DFT results

Q: What does r2SCAN with semicore states give for an O atom (bonded to 1 In and 2 Ga at 1.83 to 2.37 Å) in amorphous In-Ga-Zn oxide (In:Ga:Zn = 2:1:2) (defect-free, quenched sample 3) (remark: such values missed their lab check; a learned potential made the glass)?
A: The quadrupole coupling C_Q of ¹⁷O is 5.61 MHz.

Task: estimate the HSE06 on r2SCAN geometries result for an O atom (bonded to 1 In and 2 Ga; 3.12 Å from the defect) at interstitial H (charge -1; as H on metal; nearest metals Ga at 1.5 Å, In at 1.9 Å, In at 3.1 Å, Ga at 3.2 Å and Ga at 3.2 Å) in amorphous In-Ga oxide (In:Ga = 1:1) (remark: such values missed their lab check; a learned potential made the glass; usually not the lowest form at this charge; the sign means little, as η is near 1).
Answer: quadrupole coupling C_Q of ¹⁷O 4.66 MHz

Q: What does HSE06 on r2SCAN geometries give for an O atom (bonded to 3 In and 1 Ga; 3.21 Å from the defect) at interstitial H (charge -1; as H on metal; nearest metals Zn at 1.7 Å, In at 1.9 Å, Zn at 2.6 Å, Zn at 3.4 Å and Ga at 3.4 Å) in InGaZnO4 in the amorphous state (remark: such values missed their lab check; a learned potential made the glass; usually not the lowest form at this charge)?
A: The quadrupole coupling C_Q of ¹⁷O is -1.47 MHz.

Q: What does r2SCAN meta-GGA give for an O atom (bonded to 3 In at 2.01 to 2.16 Å) in amorphous In-Ga mixed oxide with a molar In-to-Ga ratio of 3:1 (defect-free, quenched sample 2) (remark: such values missed their lab check; a learned potential made the glass)?
A: The quadrupole coupling C_Q of ¹⁷O is 3.78 MHz and the field-gradient asymmetry η is 0.45.